Computed values

1. WC in P-6m2, Ge solute, rich limits set by the pure elements or spontaneous vacancies, ignoring other compounds: DFT-r2SCAN (remark: this method missed its lab check) equilibrium activation energy for diffusion by the W vacancy mechanism, relative to its most stable site (W-rich limit) 10.41 eV, activation energy for C-vacancy-mediated diffusion at equilibrium under W-rich conditions, referenced to the most stable site 5.83 eV, activation energy for W-vacancy-mediated diffusion at equilibrium under C-rich conditions, referenced to the most stable site 9.02 eV, equilibrium activation energy for diffusion by the C vacancy mechanism, relative to its most stable site (C-rich limit) 6.30 eV